First-principles data

Compound; Space group; System; Theory; Closest O-Rh contact [Å]
Rh (rhodium); Fm-3m, cubic; interstitial O paired with F sitting off-centre in the Rh vacancy, 3.93 Å pair in a 108-site cell, first shells of 1 Rh for F and 4 Rh for O, 1 host atom common to both; DFT-r2SCAN; 1.91